1. pristine W(110), reaction aniline → C6H6N* + H* (by C-H scission), 1.13 nm² cell: r²SCAN+rVV10 Bader charge of the reacting W atom at the transition state 0.33 e, Bader charge of the reacting C atom at the transition state -0.46 e, Bader charge of the reacting H atom at the transition state -0.14 e